DFT results

* NiTiF₆ (space group R3̄, no. 148): r²SCAN crystallographic density D_x 3.65 g/cc, ΔE vs. competing phases -45 meV per atom, E_coh 4.98 eV/atom
* LaInO (space group P4/nmm, no. 129), temperature: 300: r²SCAN fractional four-phonon contribution to the inverse lifetime of heat-carrying phonons at 300 K from Boltzmann transport theory at the r2SCAN level 12.5 %, r2SCAN BTE mean free path Λ_50 at 50% thermal conductivity accumulation at 300 K 3.5 nm
* W₂P₃ (space group C2/m, no. 12): r²SCAN, for the best-conducting or the mean polarisation (remark: above a zero of ε1 at 1.05 eV that is too damped to count) energy of the first plasmon for the polarisation of highest conductivity or averaged over polarisations 23.16 eV
* AgMg₂AlS₄ (230) surface (space group Pmn2₁, no. 31): r²SCAN+rVV10 surface energy σ 0.66 J/m²